DFT results

1. L12 Pt3Sn, (311) surface, 7.2 Å film: HSE06 near-Fermi-level density of states (DOS, window half-width ≈ 0.2 eV) 0.483 states/eV per atom
2. Pb3Sn3S4TeSe (Cm): PBEsol average distance between Se and its 6 nearest neighbours 3.014 Å, average distance between Te and its 6 nearest neighbours 3.103 Å